Calculated properties

ordered Mg₀.₅Cd₀.₅S [Cm, no. 8], (010) face, 10.2 Å film by TASK -> electron affinity χ 2.53 eV
ordered In₀.₂₅Ga₀.₇₅Se, free-standing 2D crystal by SCAN+rVV10 (remark: doubtful) -> electron affinity χ 4.08 eV
ordered Cd₀.₇₅Zn₀.₂₅S₀.₇₅Te₀.₂₅ [P3m1, no. 156], (112̄0) face, 10.3 Å film by GGA-PBEsol -> electron affinity χ 4.12 eV
RbCl₂ [I4/mmm, no. 139], (100) face, 4.5 Å film by HSE -> electron affinity χ 3.05 eV
Cu₂HgSiS₃Se [Cm, no. 8], (010) face, 15.5 Å film by HSE12s+SOC -> electron affinity χ 4.52 eV
ordered CdS₀.₂Te₀.₈ [Cm, no. 8], (010) face, 4.5 Å film by r2SCAN+D4 -> electron affinity χ 3.32 eV
CaRuO3 [Pnma], (001) surface, 5.3 Å film by HSE (remark: doubtful) -> electron affinity χ 3.73 eV
SnSi6C [Cm], (010) surface, 5.5 Å film by HSEsol -> electron affinity χ 4.80 eV
pyrite-type GeN2 [Pa-3], (001) surface, 4.7 Å film by LDA -> electron affinity χ 4.23 eV
KTaO3 [C2/c], (001) surface, 10.5 Å film by HSE -> electron affinity χ 1.84 eV
ZnVO₃ [P1̄, no. 2], (001) face, 10.0 Å film by r2SCAN+rVV10 -> electron affinity χ 4.37 eV
SrW₂O₆ [C2/m, no. 12], (010) face, 8.8 Å film by r2SCAN+rVV10 -> electron affinity χ 4.23 eV
NaCd₄P₃ [R3̄m, no. 166], (112̄0) face, 8.6 Å film by TM -> electron affinity χ 4.08 eV
Ag₂CrGaF₈ [Cmmm, no. 65], (010) face, 11.4 Å film by GGA-PBEsol -> electron affinity χ 4.72 eV
KN3 [R-3m], (11-20) surface, 6.2 Å film by HSE -> electron affinity χ 0.85 eV
KNaPH [P3m1, no. 156], (112̄0) face, 12.4 Å film by HSE -> electron affinity χ 1.46 eV